Simulation summary

LDA gives AlZr₂N (space group R3̄m, rhombohedral) a mean atomic volume of 15.7 Å³/atom.